Calculated properties

a-InGaZnO4 (low density, 5.24 g/cc), In atom (bonded to 5 O at 2.04 to 2.35 Å), undefected host, quenched structure no. 7
functional: r2SCAN with semicore states
remark: such values missed their lab check, which had only other elements; a learned potential made the glass
C_Q(¹¹⁵In): 250 MHz